We ran GGA-PBEsol on ordered Cd<sub>0.25</sub>Zn<sub>0.75</sub>Se (space group Cm, no. 8) (remark: without LO-TO splitting) and found that its highest-frequency Γ mode without LO–TO splitting is 216 cm^-1.